DFT results

## Ba$_{2}$CuO$_{3}$ (Immm), $\mathrm{Y_{Ba}}$, 25% Y
MS0 results
density of states N(E) averaged over approximately E$_{F}$ ± 0.4 eV: 0.251 states/eV per atom

## Ge$_{6}$Ta$_{5}$V$_{5}$ (Amm2), $\mathrm{Ga_{Ge}}$ (site 2 of 4), 1 in 12
r2SCAN meta-GGA results
density of states N(E) averaged over approximately E$_{F}$ ± 0.4 eV: 0.583 states/eV per atom

## TiNbRu6 (P4/mmm), neutral Ru vacancy (next to 4 Nb and 8 Ru), 32-atom cell
r2SCAN meta-GGA results
density of states N(E) averaged over approximately E$_{F}$ ± 0.4 eV: 1.120 states/eV per atom

## Mg4Sc5Au (P4/mmm), neutral Au vacancy, 40-atom cell
DFT (PBEsol) results
density of states N(E) averaged over approximately E$_{F}$ ± 0.4 eV: 1.089 states/eV per atom

## AuZnGe (F-43m), Al substituting for Zn, 1 in 8
HISS results
density of states N(E) averaged over approximately E$_{F}$ ± 0.4 eV: 0.229 states/eV per atom

## La3Rh7Au2 (C2/m), neutral Rh vacancy (6-fold site), 36-atom cell
r2SCAN meta-GGA results
density of states N(E) averaged over approximately E$_{F}$ ± 0.4 eV: 0.739 states/eV per atom

## RuIr (P-6m2), Ni substituting for Ir (next to 12 Ir), 25% Ni
HSE12s results
density of states N(E) averaged over approximately E$_{F}$ ± 0.4 eV: 0.683 states/eV per atom

## MoPt$_{2}$Si$_{3}$ (Pmc2$_{1}$)
HSE06 hybrid DFT results
density of states N(E) averaged over approximately E$_{F}$ ± 0.4 eV: 0.152 states/eV per atom